{"formula": "gaseous Se(OMe)⁺", "case": "triplet, cation of: methoxoselenium", "xc": "B2GP-PLYP-D3(BJ)//ωB97X-D3(BJ)", "remark": "the singlet is spin-contaminated, so the true gap is probably about twice this", "singlet–triplet electronic energy gap (E_S − E_T) [eV]": 0.30}